r2SCAN, at 300 K with vibrations run on B4 Ca2 Ni1 Rh4 (space group #69) finished: phonon-corrected volume V at room temperature from the r2SCAN meta-GGA = 13.17 A^3/atom